{"formula": "amorphous SiO2 with 4.1×10¹⁴ OH/cm²", "case": "reaction [C8H11O2Si]* + Mo(CO)6 → [C8H11O2Si]Mo(CO)5* + CO at a full inhibitor layer of trimethoxy(phenyl)silane (bound by SiPh(OMe)3 + H* → SiC8H11O2* + CH4O; 2.1 per nm²), less one molecule per cell,, 1.45 nm² cell, gas at 10 Pa", "xc": "transition-state theory on HSE06-D3(BJ)//r2SCAN+rVV10", "remark": "not checked against measurements; one patch of a glass that a learned potential made; the reference layer relaxed to a lower form; the slab has a lower form; with estimated vibrations", "log10 of the rate constant from the adsorbed state in s⁻¹ at 250 °C": -5.2}
{"formula": "a-Si3N4 surface bearing 4.3 NH2 groups and 4.3 NH groups per nm²", "case": "reaction [C5H7O2]* + Ru(EtCp)2 → EtCp* + [C5H7O2]Ru(EtCp) (Ru(EtCp)2 = bis(ethylcyclopentadienyl)ruthenium) at a full inhibitor layer of acetylacetone (enol) (bound by Hacac + NH2* → C5H7O2* + NH3; 3.4 per nm²), less one molecule per cell,, 1.16 nm² cell, gas at 10 Pa", "xc": "transition-state theory on ωB97M-V//r2SCAN+rVV10", "remark": "not checked against measurements; from a constrained structure, not a true saddle; its edge-sharing tetrahedra may be unusually reactive; one patch of a glass that a learned potential made; the slab has a lower form; with estimated vibrations", "log10 of the rate constant from the adsorbed state in s⁻¹ at 250 °C": -51.6}
{"formula": "amorphous Al2O3 with 7.2×10¹⁴ OH/cm²", "case": "reaction MeSH → SMe* + H* (by S-H scission; MeSH = methanethiol), 1.11 nm² cell, gas at 10 Pa", "xc": "transition-state theory on rev-vdW-DF2//r2SCAN+rVV10", "remark": "this method missed its lab check on sticking probabilities; one patch of a glass that a learned potential made; the slab has a lower form; with estimated vibrations", "log10 of the rate constant from the adsorbed state in s⁻¹ at 250 °C": 6.5}
{"formula": "clean Ru(0001) surface", "case": "reaction Ru(chd)(CO)3 → C9H7O3Ru* + H* (by C-H scission; Ru(chd)(CO)3 = tricarbonyl(1,3-cyclohexadiene)ruthenium) at a full inhibitor layer of butylphosphonic acid (bound by BuPO3H2 → PC4H10O3* + ½ H2; 5.7 per nm²), 1.57 nm² cell, gas at 10 Pa", "xc": "transition-state theory on r2SCAN+rVV10", "remark": "not checked against measurements; a surface atom is drawn up, over an unknown barrier; from a constrained structure, not a true saddle; the reference layer relaxed to a lower form; with estimated vibrations", "log10 of the rate constant from the adsorbed state in s⁻¹ at 250 °C": -57.9}